crystal	space group	case	observed	theory	result
Ni3In	P63/mmc	-	a = 5.32 Å (Ni3Sn type)	r2SCAN	a-axis lattice constant 5.288 Å; c lattice constant 4.184 Å; density 9.533 g/cc; average nearest-neighbor distance 2.518 Å
FeCo15Ni4	P4/mmm	-	-	r2SCAN	a-axis lattice constant 3.480 Å; c lattice constant 17.82 Å; density 9.039 g/cc; average nearest-neighbor distance 2.457 Å; shortest center-to-vertex distance in the Fe coordination polyhedron 2.461 Å; longest center-to-vertex distance in the Fe coordination polyhedron 2.561 Å
Sr4RhAg3	R-3m	-	-	r2SCAN	a-axis lattice constant 5.406 Å; c lattice constant 26.35 Å; density 5.803 g/cc; average nearest-neighbor distance 3.200 Å
WSiO4	I4_1md	ordered Imm2 structure	-	r2SCAN	a-axis lattice constant 6.121 Å; c lattice constant 6.057 Å; density 8.076 g/cc; average nearest-neighbor distance 1.788 Å
Ba2SiTeSe3	P21/m	-	-	r2SCAN	a-axis lattice constant 7.144 Å; b 7.159 Å; c lattice constant 9.336 Å; density 4.878 g/cc; average nearest-neighbor distance 2.602 Å; β angle of the conventional unit cell 107.9 degrees
FePt2Ni	P4/mmm	(001) biaxial strain, ε = +0.75%	unstrained FePt2Ni (ferronickelplatinum, P4/mmm): a = 3.871, c = 3.635 Å, density = 15.39 g/cm³	r2SCAN	a-axis lattice constant 3.883 Å; c lattice constant 3.609 Å; density 15.40 g/cc; average nearest-neighbor distance 2.651 Å; shortest center-to-vertex distance in the Ni coordination polyhedron 2.651 Å; longest center-to-vertex distance in the Ni coordination polyhedron 2.746 Å
SrWPO2	P4/mmm	at p = 4 GPa	-	r2SCAN	a-axis lattice constant 4.005 Å; c lattice constant 4.768 Å; density 7.263 g/cc; average nearest-neighbor distance 2.245 Å; avg. NN distance at the W site (4 neighbors) 2.002 Å
SrCaNi8Sn4	I422	+2.4% biaxial strain in the (110) plane	-	r2SCAN	a-axis lattice constant 7.730 Å; c lattice constant 7.937 Å; density 7.518 g/cc; average nearest-neighbor distance 2.588 Å; shortest center-to-vertex distance in the Ca coordination polyhedron 2.984 Å; longest center-to-vertex distance in the Ca coordination polyhedron 3.135 Å
TaW4Mo5	P4/mmm	-	-	r2SCAN	a-axis lattice constant 3.173 Å; c lattice constant 15.88 Å; density 14.50 g/cc; average nearest-neighbor distance 2.739 Å
CoPtNi	P3m1	(11-20) biaxial strain, ε = +3%	-	PBEsol	a-axis lattice constant 2.670 Å; c lattice constant 6.379 Å; density 13.51 g/cc; average nearest-neighbor distance 2.499 Å; shortest center-to-vertex distance in the Ni coordination polyhedron 2.460 Å; longest center-to-vertex distance in the Ni coordination polyhedron 2.743 Å
selenious anhydride	P4_2/mbc	-	a = 8.353, c = 5.051 Å (tetragonal), density = 4.161 g/cm³ (downeyite, X-ray)	r2SCAN+D3(BJ)	a-axis lattice constant 8.288 Å; c lattice constant 5.068 Å; density 4.234 g/cc; average nearest-neighbor distance 1.695 Å; shortest center-to-vertex distance in the Se coordination polyhedron 1.639 Å; longest center-to-vertex distance in the Se coordination polyhedron 1.807 Å
CoAuInSb	Pmn2_1	-	-	r2SCAN	a-axis lattice constant 4.044 Å; b 5.301 Å; c lattice constant 7.363 Å; density 10.36 g/cc; average nearest-neighbor distance 2.613 Å
C2N2Te	Cmce	-	-	HSE06+D3	a-axis lattice constant 9.108 Å; b 7.231 Å; c lattice constant 13.89 Å; density 2.609 g/cc; average nearest-neighbor distance 1.341 Å; shortest center-to-vertex distance in the Te coordination polyhedron 2.084 Å
Ni2Au3CuSn6	P-31c	at p = 8 GPa	-	r2SCAN	a-axis lattice constant 7.030 Å; c lattice constant 10.44 Å; density 11.03 g/cc; average nearest-neighbor distance 2.577 Å; shortest center-to-vertex distance in the Sn coordination polyhedron 2.572 Å; longest center-to-vertex distance in the Sn coordination polyhedron 2.799 Å
Ga2AlB2N5	Imm2	-	-	r2SCAN	a-axis lattice constant 2.896 Å; b 14.47 Å; c lattice constant 4.209 Å; density 4.859 g/cc; average nearest-neighbor distance 1.693 Å; shortest center-to-vertex distance in the Ga coordination polyhedron 1.904 Å
C10H12N2	P2_1/c	at p = 2 GPa	-	r2SCAN+D3(BJ)	a-axis lattice constant 4.818 Å; b 6.886 Å; c lattice constant 10.96 Å; density 1.470 g/cc; average nearest-neighbor distance 1.093 Å; shortest center-to-vertex distance in the H coordination polyhedron 1.014 Å